Calculations on the ligand transfer F* + GeCl4 → Cl* + GeFCl3, which hands Cl to a top In atom (originally bonded to 6 F) on InF3(01-12) (lateral cell area of 1.17 nm²) with rev-vdW-DF2//r2SCAN+rVV10 (remark: r2SCAN+rVV10 missed its lab check on barriers; a more strongly bound state lies off this path) yield an effective activation energy Ea,eff (largest uphill climb from any state to a later one, desorption included) of 0.21 eV.